At the r²SCAN+rVV10 level, C18H20CoN4O6 [P-1, No. 2] shows a specific heat at constant volume at 298 K of 1.02 J g⁻¹ K⁻¹.

According to r²SCAN+rVV10, thorium oxide telluride [P4/nmm, No. 129] has a specific heat at constant volume at 298 K of 0.182 J g⁻¹ K⁻¹.

According to r²SCAN+U, V2O2F3 [P-1, No. 2] has a specific heat at constant volume at 298 K of 0.712 J g⁻¹ K⁻¹.

At the r²SCAN+rVV10 level, AgBi2F12 [P-1] shows a specific heat at constant volume at 298 K of 0.422 J g⁻¹ K⁻¹.